formula, space group, functional, mean distance from the Se site to its 5 nearest neighbours [Å]
Bi2NaRbSe4, "C2, no. 5", r²SCAN, 3.106
AgSbSe, C2/m, r²SCAN, 2.833